HSE06 ΔSCF on r²SCAN+rVV10 geometries run on hydroxyl-terminated wurtzite ZnO(0001) with bridging OH at a surface density of 5.6 nm⁻², C atom (in C5H7O2; bonded to O and 2 C; one of 2 alike) of reacted acetylacetone (enol) (split into C5H7O2 (on Zn) and H (on O)), coverage 0.92 per nm² (remark: not checked against measurements; the slab has an unscreened polarization field; other products may be lower; less sure, as electrons probably drifted into a level that the hole pulls down) finished: C 1s XPS chemical shift vs. C bonded to O and 2 C in gaseous acetylacetone, C–O 1.25 Å, C–C 1.43–1.50 Å = -2.33 eV
HSE06 ΔSCF on r²SCAN+rVV10 geometries run on bare (-111) surface of monoclinic HfO2, C atom (in C4H12NSi; bonded to 3 H and N; one of 2 alike) of reacted SiMe2(NMe2)2 (split into C4H12NSi (on Hf and O) and C2H6N (on Hf)), coverage 0.76 per nm² (remark: not checked against measurements; other products may be lower) finished: C 1s core-electron binding energy shift (ΔCEBE) from C with 3 H and one N as bonded neighbors in an isolated Me2Si(NMe2)2 molecule = 0.28 eV
RPBE ΔSCF on r²SCAN+rVV10 geometries run on Ru(0001), with a full layer of H in fcc hollows, C atom (in a molecule with no bond to the surface; bonded to 3 H and N; one of 2 alike) of intact adsorbed SiMe3(NMe2), coverage 0.99 per nm² (remark: not checked against measurements) finished: core-level C 1s binding-energy shift (relative to C bonded to 3 H and N in gaseous SiMe3(NMe2), after adding the adsorbate-free surface's work function) = -1.17 eV
r²SCAN ΔSCF on r²SCAN+rVV10 geometries run on clean (111) surface of iridium, C atom (bonded to 3 H and C; one of 3 alike) of intact adsorbed dicobalt hexacarbonyl tert-butylacetylene, coverage 0.63 per nm² (remark: not checked against measurements; partly dissociated, with a bond stretched by over 18%; at best metastable, as a reacted form is lower) finished: core-level C 1s binding-energy shift (relative to C bonded to 3 H and C in gaseous CCTBA, after adding the adsorbate-free surface's work function) = -1.48 eV, initial-state part of the C 1s shift (relative to C bonded to 3 H and C in gaseous CCTBA, after adding the adsorbate-free surface's work function) = 0.51 eV, final-state (screening) part of the C 1s shift (relative to C bonded to 3 H and C in gaseous CCTBA, after adding the adsorbate-free surface's work function) = -1.99 eV